a free-standing (101) film of 8 cation layers cut from polar orthorhombic (Pca21) ZrO2 (polar axis c, with 1 × (O replaced by N on the positive face and H⁺ added on the negative face) per 37 Å² cell) was studied in r2SCAN+rVV10 (remark: not checked against measurements), where its eff. coordination no., cation layer 7 from the positive-polarization side equals 6.4 and its eff. coordination no., cation layer 8 from the positive-polarization side equals 5.0.